AlN, (Va<sub>N</sub>–Va<sub>Al</sub>) defect complex, charge -1, spin 1/2, about Cs symmetry, nucleus: Al with 3 N at 1.84 to 1.85 Å, with the most spin, mean of 2 alike / PBEsol on HSE06 geometries (remark: the isotropic part lacks core polarization) / ²⁷Al Fermi contact coupling A<sub>iso</sub>: 119 MHz / axial part b of the aluminum-27 hyperfine interaction (A∥ = A<sub>iso</sub> + 2b): 15.8 MHz
sapphire (Al<sub>2</sub>O<sub>3</sub>), (Va<sub>O</sub>–Va<sub>O</sub>) defect complex, charge -1, spin 1/2, about Ci symmetry, nucleus: Al with 5 O at 1.88 to 2.01 Å, 2.82 Å from the atom with the most spin, mean of 2 alike / DD-PBE0 on HSE06 geometries (remark: the isotropic part lacks core polarization) / ²⁷Al Fermi contact coupling A<sub>iso</sub>: 450 MHz / axial part b of the aluminum-27 hyperfine interaction (A∥ = A<sub>iso</sub> + 2b): 14.7 MHz